DFT results

r2SCAN+rVV10 gives a Na-on-Sb substitution in stibnite (S$_{3}$Sb$_{2}$) (on the 4c site with 6 S neighbours at a mean 2.84 Å) a Bader charge of the Na atom (defect charge +2) of 0.85 e, a Bader charge of the Na atom (defect charge 0) of 0.87 e and a Bader charge of the Na atom (defect charge -2) of 0.86 e.